Formula	Space group	System	Functional	Remark	Result
W(110)/m-HfO2(010)/W(110) MIM structure with 5.6 added oxygen atoms per nm²	-	O atom (bonded to 1 W at 1.99 Å and 2 Hf at 2.09 to 2.14 Å; 2.2 Å from the defect's centre; 2.1 Å into the monoclinic HfO2(010) from the electrode's outer plane) at an O vacancy (1.8 Å into the monoclinic HfO2(010) from the electrode's outer plane) in a stack	LAK ΔSCF on r2SCAN geometries	atoms' shifts narrowly missed their lab check; one small model of the interface	ΔBE (O 1s, same atom, with defect minus without) -0.58 eV
bilayer of a-Al2O3 on top of a-InGaZnO4	-	O atom (bonded to 3 Al at 1.77 to 1.88 Å; 4.1 Å from the defect's centre; 3.7 Å into the amorphous Al2O3 from the interface) at an O vacancy with added 2 F (charge 0; 2.4 Å into the amorphous Al2O3 from the interface) in a stack	HSE06 ΔSCF	atoms' shifts narrowly missed their lab check; one small model of the interface	ΔBE (O 1s, same atom, with defect minus without) 0.51 eV
adsorbate-free hexagonal La2O3(0001)	-	surface O atom (bonded to H and 3 La; 0.5 Å above the adsorbate-free surface's top heavy atom) beside reacted HF (split into F (on La) and H (on O)), areal coverage of 0.83 per square nanometer	HSE06 ΔSCF on r2SCAN+rVV10 geometries	its lab check passed, but had no case like this; the substrate's O line converged slowly; other products may be lower; a little less sure, as it converged slowly	oxygen 1s core-electron binding energy shift (ΔCEBE) from the same level in the substrate 2.79 eV
chlorinated monoclinic HfO2(-111), with 2.3 terminal Cl and 6.9 bridging Cl per nm²	-	O atom (bonded to H and C, and to Hf of the surface; donating an H bond to Cl) of intact adsorbed MeOH, coverage 0.76 per nm²	r2SCAN ΔSCF on r2SCAN+rVV10 geometries	not checked against measurements	O 1s XPS chemical shift referenced to gaseous methanol (O bonded to H and C) -0.17 eV; initial-state part of the O 1s shift (relative to O bonded to H and C in gaseous MeOH) 2.07 eV; final-state (screening) part of the O 1s shift (relative to O bonded to H and C in gaseous MeOH) -2.24 eV
bilayer of a-SiO2 on top of a-InGaZnO4	-	O atom (bonded to 1 O at 1.45 Å and 2 Ga at 2.00 to 2.15 Å; 3.5 Å from the defect's centre; 5.2 Å into the amorphous InGaZnO4 from the interface) at a Ga vacancy with added 2 H (charge +1; 2.1 Å into the amorphous InGaZnO4 from the interface) in a stack	HSE06 ΔSCF	atoms' shifts narrowly missed their lab check; one small model of the interface; includes a wider rearrangement of the stack; an unsure alignment; atoms move off their sites	ΔBE (O 1s, same atom, with defect minus without) 2.07 eV
anatase TiO2(001) hydroxylated to 4.7 terminal OH groups/nm²	-	O atom (bonded to C, and to Ti of the surface) of intact adsorbed MeCHO, areal coverage of 0.78 per square nanometer	r2SCAN ΔSCF on r2SCAN+rVV10 geometries	not checked against measurements; the real surface's full reconstruction is left out; at best metastable, as a reacted form is lower; less sure, as electrons probably drifted into a level that the hole pulls down	core-level O 1s binding-energy shift (relative to O bonded to C in gaseous MeCHO) -0.10 eV; final-state (screening) part of the O 1s shift (relative to O bonded to C in gaseous MeCHO) -1.89 eV
monoclinic ZrO2(-111) hydroxylated to 4.5 bridged OH groups/nm²	-	O atom (bonded to P, and to Zr of the surface) of intact adsorbed BuPO3H2, areal coverage of 0.75 per square nanometer	PBEsol ΔSCF on r2SCAN+rVV10 geometries	not checked against measurements; at best metastable, as a reacted form is lower	core-level O 1s binding-energy shift (relative to O bonded to P in gaseous BuPO3H2) -0.80 eV
single-layer WSe2 with an amorphous HfO2 overlayer	-	O atom (bonded to 3 Hf at 2.00 to 2.20 Å; 1.1 Å from the defect's centre; 3.4 Å into the amorphous HfO2 from the interface) at an O vacancy (charge +2; 4.2 Å into the amorphous HfO2 from the interface) in a stack	HSE06 ΔSCF on HSE06+D3(BJ) geometries	atoms' shifts narrowly missed their lab check; one small model of the interface; atoms move off their sites	ΔBE (O 1s, same atom, with defect minus without) 1.53 eV
amorphous HfO2 on amorphous InGaZn4O7	-	O atom (bonded to 1 H at 0.99 Å and 3 Hf at 2.14 to 2.40 Å; bonded to the added H; 2.6 Å into the amorphous HfO2 from the interface) at interstitial H (charge +1; 1.8 Å into the amorphous HfO2 from the interface) in a stack	HSE06 ΔSCF	atoms' shifts narrowly missed their lab check; one small model of the interface	O 1s binding energy shift relative to the average inside the defect-free amorphous HfO2 1.86 eV
amorphous In-Ga-Zn oxide (In:Ga:Zn = 1:3:2)	-	O atom (of a hydroxyl; neighbours Ga at 2.02 Å (which has 3 O), Zn at 2.03 Å (5 O), Ga at 2.12 Å (5 O); H at 0.997 Å; 1.0 Å from the defect) at interstitial H (charge -1; as a hydroxyl; nearest metals Ga at 2.5 Å, Zn at 2.5 Å, Zn at 2.6 Å, Ga at 2.7 Å and In at 2.9 Å)	r2SCAN ΔSCF	a learned potential made the glass; metals trap two of the electrons, and in HSE06 such forms are almost never as stable as charge +1; includes a lasting rearrangement of the glass; without the cell's charged background, about 0.2 eV higher per unit of positive charge	O 1s BE shift vs. mean O BE of the defect-free film 0.38 eV
a-InGaZnO (In:Ga:Zn = 5:1:3)	-	O atom (neighbours Zn at 1.91 Å (which has 4 O), Zn at 1.97 Å (4 O), In at 2.20 Å (4 O), In at 2.33 Å (4 O); 2.63 Å from the defect) at an O vacancy with one H 2.5 Å away (charge -1; as H on metal; the missing O was bonded to 3 In and 1 Zn; the metals nearest to the vacant site are In at 1.6 Å, In at 1.8 Å, Zn at 2.7 Å, In at 2.7 Å and In at 3.3 Å)	HSE06 ΔSCF on r2SCAN geometries	not checked against measurements; a learned potential made the glass; metals trap two of the electrons, and in HSE06 such forms are almost never as stable as charge +1; without the cell's charged background, about 0.2 eV higher per unit of positive charge	O 1s BE shift vs. mean O BE of the defect-free film -0.60 eV
interface model of orthorhombic Hf0.5Zr0.5O2(100) on a-SiO2	-	O atom (bonded to 1 Si at 1.62 Å and 1 Hf at 2.11 Å with an angle of 100°; 4.8 Å from the defect's centre; 0.8 Å into the amorphous SiO2 from the interface) at an O vacancy with 2 La in place of Hf and Zr beside it (charge -2; 0.8 Å into the orthorhombic Hf0.5Zr0.5O2 from the interface) in a stack	r2SCAN ΔSCF on HSE06 geometries	atoms' shifts narrowly missed their lab check; one small model of the interface; the alloy is an ordered stand-in	ΔBE (O 1s, same atom, with defect minus without) -0.01 eV
GaN (10-10) face with all top gallium sites singly occupied by NH2 and all top nitrogen sites singly occupied by hydrogen	-	O atom (bonded to N and Ga of the surface; accepting an H bond from N) of reacted atomic O (turned into H2NO (with NH2 from the slab, on Ga)), areal coverage of 1.01 per square nanometer	r2SCAN ΔSCF on r2SCAN+rVV10 geometries	not checked against measurements; other products may be lower	O 1s CLS relative to O coordinated to 2 H in an isolated H2O molecule -4.17 eV; O 1s CLS in the initial-state approximation, relative to O bonded to 2 H in an isolated H2O molecule -0.51 eV; O 1s BE shift due to final-state effects, referenced to O with 2 bonded H neighbors in H2O vapor -3.66 eV
HfO2-on-silicon system with (001) substrate orientation	-	O atom (bonded to 1 Si at 1.63 Å and 1 Hf at 1.98 Å with an angle of 148°; 3.2 Å from the defect's centre; 0.9 Å into the amorphous HfO2 from the interface) at a Si dangling bond (backed by three Si) (charge -1; 0.3 Å into the Si from the interface) in a stack	HSE06 ΔSCF	atoms' shifts narrowly missed their lab check; one small model of the interface	O 1s binding energy shift relative to the average inside the defect-free amorphous HfO2 -0.50 eV
bilayer of a-HfO2 on top of a-In3GaZn2O8	-	O atom (bonded to 1 H at 0.96 Å, 1 Zn at 2.04 Å, 1 Hf at 2.16 Å and 1 In at 2.28 Å; bonded to the added H; 1.2 Å into the amorphous In3GaZn2O8 from the interface) at an O vacancy with added NH (charge +2; 0.4 Å into the amorphous In3GaZn2O8 from the interface) in a stack	r2SCAN ΔSCF on HSE06 geometries	atoms' shifts narrowly missed their lab check; one small model of the interface; includes a wider rearrangement of the stack; the passivant doesn't stay bonded at the defect; a lower structure may be missing	O 1s binding energy shift relative to the average inside the defect-free amorphous In3GaZn2O8 1.89 eV
amorphous InGaZnO4 (cooled at 3 K/ps)	-	O atom (neighbours Ga at 1.82 Å (which has 4 O), Zn at 1.94 Å (4 O), In at 2.07 Å (5 O)), defect-free, quenched sample 6	r2SCAN ΔSCF	not checked against measurements; a learned potential made the glass	O 1s BE shift vs. mean O BE of the defect-free film -0.09 eV
amorphous Al2O3 on amorphous InGaZn4O7	-	O atom (bonded to 1 H at 0.99 Å and 2 Al at 1.78 to 1.85 Å; bonded to the added H; 2.4 Å into the amorphous Al2O3 from the interface) at an O vacancy with added H (charge +3; 2.6 Å into the amorphous Al2O3 from the interface) in a stack	r2SCAN ΔSCF on HSE06 geometries	atoms' shifts narrowly missed their lab check; one small model of the interface; includes a wider rearrangement of the stack; atoms move off their sites; the passivant doesn't stay bonded at the defect	O 1s binding energy shift relative to the average inside the defect-free amorphous Al2O3 2.27 eV
amorphous Al2O3 on (-201) β-Ga2O3	-	O atom (bonded to 1 H at 0.96 Å and 3 Ga at 1.95 to 2.22 Å; bonded to the added H; 3.2 Å into the β-Ga2O3 from the interface) at interstitial H (charge +1; 4.0 Å into the β-Ga2O3 from the interface) in a stack	PBEsol ΔSCF on HSE06 geometries	atoms' shifts narrowly missed their lab check; one small model of the interface; the glass has partly ordered	O 1s core-level shift (CLS) relative to the mean line inside the defect-free β-Ga2O3 2.09 eV; initial-state part of the O 1s shift (relative to the mean line inside the β-Ga2O3 without the defect) 1.55 eV; final-state (screening) part of the O 1s shift (relative to the mean line inside the β-Ga2O3 without the defect) 0.54 eV
model structure 3 for the SiO2-on-Si(001) system	-	O atom (bonded to 2 Si at 1.62 to 1.64 Å with an angle of 140°; 4.1 Å from the defect's centre; 0.6 Å into the amorphous SiO2 from the interface) at a Si vacancy with added H (charge -1; 3.0 Å into the Si from the interface) in a stack	PBEsol ΔSCF on HSE06 geometries	atoms' shifts narrowly missed their lab check; one small model of the interface; atoms move off their sites	O 1s binding energy shift relative to the average inside the defect-free amorphous SiO2 -1.18 eV; initial-state part of ΔEB(O 1s) w.r.t. the mean EB of interior sites in amorphous SiO2 with the defect absent -0.26 eV; final-state contribution to the O 1s core-level shift relative to the mean line inside defect-free amorphous SiO2 -0.92 eV
Al2O3 film on the GaN(0001) substrate	-	O atom (bonded to 1 H at 0.97 Å and 2 Al at 1.81 to 1.89 Å; bonded to the added H; 3.1 Å into the amorphous Al2O3 from the interface at the Ga face (0001) of GaN) at an O vacancy with added H (charge +3; 2.7 Å into the amorphous Al2O3 from the interface at the Ga face (0001) of GaN) in a stack	PBEsol ΔSCF on HSE06 geometries	atoms' shifts narrowly missed their lab check; one small model of the interface; the glass has partly ordered; includes a wider rearrangement of the stack; atoms move off their sites; the passivant doesn't stay bonded at the defect	ΔBE (O 1s, same atom, with defect minus without) 3.63 eV; O 1s core-level shift in the initial-state approximation, with respect to the same atom in the absence of the defect 3.34 eV; screening part of the defect-induced O 1s core-level shift (same atom, with vs. without the defect) 0.29 eV
monoclinic-phase (001) HfO2 on top of a-SiO2	-	O atom (bonded to 1 H at 0.98 Å, 1 Si at 1.68 Å and 1 Hf at 2.33 Å; bonded to the added H; 1.5 Å into the amorphous SiO2 from the interface) at an O vacancy with added 2 H (charge +4; 0.1 Å into the amorphous SiO2 from the interface) in a stack	HSE06 ΔSCF	atoms' shifts narrowly missed their lab check; one small model of the interface; the passivant doesn't stay bonded at the defect	ΔBE (O 1s, same atom, with defect minus without) 4.23 eV
amorphous In-Ga oxide (In:Ga = 2:1)	-	O atom (neighbours In at 2.08 Å (which has 4 O), In at 2.23 Å (5 O), In at 2.24 Å (6 O); 3.19 Å from the defect) at interstitial H (charge -1; as H on metal; nearest metals In at 1.8 Å, In at 2.0 Å, In at 2.1 Å, Ga at 3.2 Å and In at 3.5 Å)	r2SCAN ΔSCF	not checked against measurements; a learned potential made the glass; usually not the lowest form at this charge; without the cell's charged background, about 0.2 eV higher per unit of positive charge	O 1s BE shift vs. mean O BE of the defect-free film -0.09 eV
N-incorporated SiO2 on the polar surfaces of 4H-SiC	-	O atom (bonded to 1 C at 1.43 Å and 1 Si at 1.62 Å with an angle of 137°; 2.6 Å from the defect's centre; 0.6 Å into the amorphous SiO2 from the interface at the C face (000-1) of 4H-SiC) at interstitial H (charge +1; 0.1 Å into the amorphous SiO2 from the interface at the C face (000-1) of 4H-SiC) in a stack	HSE06 ΔSCF	atoms' shifts narrowly missed their lab check; one small model of the interface	ΔBE (O 1s, same atom, with defect minus without) 0.60 eV
corundum (Al2O3)	-	calcium-hydrogen pair (Ca_Al–H_i), charge 0, atom: O with 3 Al at 1.79 to 1.91 Å and 1 Ca at 2.07 Å, 2.1 Å from the defect	PBEsol ΔSCF on r2SCAN geometries	such values missed their lab check	ΔEB(O 1s) relative to the perfect crystal -0.70 eV
rhombohedral LaAlO3	R-3c	strontium at the lanthanum position (Sr_La), charge -1, atom: O with 2 Al at 1.89 Å, 1 Sr at 2.58 Å and 3 La at 2.66 to 2.78 Å, 2.6 Å from the defect	HSE06 ΔSCF on r2SCAN geometries	such values missed their lab check	ΔEB(O 1s) relative to the perfect crystal -0.24 eV
amorphous In-Ga-Zn oxide (In:Ga:Zn = 1:2:1)	-	O atom (neighbours Ga at 1.80 Å (which has 4 O), Zn at 1.96 Å (3 O), Ga at 2.07 Å (6 O); 2.69 Å from the defect) at an O vacancy holding two H (charge 0; as two H on metals; the missing O was bonded to 2 Ga and 1 Zn; nearest metals Ga at 1.7 Å, Zn at 2.6 Å, Ga at 2.6 Å, Ga at 3.1 Å and Ga at 3.1 Å)	LAK ΔSCF on r2SCAN geometries	not checked against measurements; a learned potential made the glass; includes a lasting rearrangement of the glass	O 1s BE shift vs. mean O BE of the defect-free film -0.43 eV
HfO2/SiO2 on strained Si0.5Ge0.5(001) lattice-matched in plane to Si	-	mean line of the regular O atoms inside the amorphous HfO2 in a stack	HSE06 ΔSCF	one small model of the interface; the alloy is an ordered stand-in; includes this model's interface dipole	O 1s binding energy shift with respect to the average peak position within the amorphous SiO2 on the upper surface of the channel -1.42 eV
a-InGaZnO (In:Ga:Zn = 1:3:6)	-	O atom (neighbours Zn at 1.90 Å (which has 4 O), Zn at 1.93 Å (4 O), Zn at 2.06 Å (4 O), Ga at 2.06 Å (5 O); 3.17 Å from the defect) at interstitial H (charge -1; as H on metal; nearest metals Zn at 1.7 Å, Zn at 1.9 Å, Zn at 2.0 Å, Zn at 3.1 Å and Zn at 3.4 Å)	r2SCAN ΔSCF	not checked against measurements; a learned potential made the glass; usually not the lowest form at this charge; includes a lasting rearrangement of the glass; without the cell's charged background, about 0.2 eV higher per unit of positive charge	O 1s BE shift vs. mean O BE of the defect-free film -0.24 eV
zircon-type ZrSiO4	-	fluorine-vacancy pair (F_O–V_O), charge +1, atom: O with 1 Si at 1.65 Å and 2 Zr at 2.14 to 2.25 Å, 2.4 Å from the defect	PBEsol ΔSCF on r2SCAN geometries	such values missed their lab check	ΔEB(O 1s) relative to the perfect crystal 0.40 eV
amorphous oxide of In and Ga in the atomic ratio 3:1	-	O atom (of a hydroxyl; neighbours Ga at 1.88 Å (which has 5 O), In at 2.16 Å (6 O), In at 2.63 Å (6 O); H at 0.991 Å; 0.99 Å from the defect) at interstitial H (charge -1; as a hydroxyl; nearest metals Ga at 2.3 Å, Ga at 2.4 Å, In at 2.8 Å, In at 3.0 Å and In at 3.1 Å)	LAK ΔSCF on r2SCAN geometries	a learned potential made the glass; it may ionize in a larger cell; metals trap two of the electrons, and in HSE06 such forms are almost never as stable as charge +1; without the cell's charged background, about 0.2 eV higher per unit of positive charge	O 1s BE shift vs. mean O BE of the defect-free film 1.11 eV
amorphous In2O3	-	O atom (of those within 4 Å) whose 1s level changes most at an O vacancy (charge 0)	HSE06 ΔSCF on r2SCAN geometries	not checked against measurements; a learned potential made the glass; most sites may ionize in a larger cell; some sites aren't minima in HSE06; some sites include a lasting rearrangement of the glass	average O 1s binding energy shift of 21 sites with respect to the O average in the defect-free film 0.04 eV; O 1s BE shift vs. the defect-free film's O mean (lowest of 21 sites) -0.34 eV; highest O 1s core-level shift among 21 sites, relative to the mean O 1s binding energy of the defect-free film 0.55 eV; dispersion (1 s.d.) of oxygen 1s core-level shifts among 21 sites 0.29 eV; O 1s core-level shift (CLS) averaged over the 8 sites with 3 In as bonded neighbours and referenced to the mean O binding energy in the defect-free film -0.10 eV; O 1s core-level shift (CLS) averaged over the 13 sites with 4 In as bonded neighbours and referenced to the mean O binding energy in the defect-free film 0.12 eV
a-InGaZnO (In:Ga:Zn = 3:2:1)	-	O atom (neighbours Ga at 1.85 Å (which has 4 O), In at 2.19 Å (6 O), In at 2.22 Å (4 O); 3.24 Å from the defect) at an O vacancy (charge 0; the missing O was bonded to 3 In and 1 Zn; nearest metals In at 1.9 Å, Zn at 1.9 Å, In at 2.1 Å, In at 3.2 Å and Zn at 3.5 Å)	LAK ΔSCF on r2SCAN geometries	not checked against measurements; a learned potential made the glass; it may ionize in a larger cell	O 1s BE shift vs. mean O BE of the defect-free film -0.65 eV